Simulation summary

GeNb₂Si₅Ta (space group P1)
functional: PBEsol
isotropic aggregate VP: 7.180 km s⁻¹
transverse sound velocity vt of the polycrystalline aggregate: 4.432 km s⁻¹
ΘD (elastic): 595.5 K

InGa3Al4Sb4As4 (space group P1)
functional: PET-OMAD-S (machine-learned potential)
isotropic aggregate VP: 4.470 km s⁻¹
transverse sound velocity vt of the polycrystalline aggregate: 2.511 km s⁻¹
ΘD (elastic): 279.4 K

Ag₃Ba₃Ca₂Pd₃Sr (space group C2)
functional: PBEsol
isotropic aggregate VP: 3.094 km s⁻¹
transverse sound velocity vt of the polycrystalline aggregate: 1.642 km s⁻¹
ΘD (elastic): 179.0 K

Al₃As₆Ga₄InSb₂ (space group Cm)
functional: PET-MAD-S 1.6 (machine-learned potential)
isotropic aggregate VP: 4.696 km s⁻¹
transverse sound velocity vt of the polycrystalline aggregate: 2.679 km s⁻¹
ΘD (elastic): 303.1 K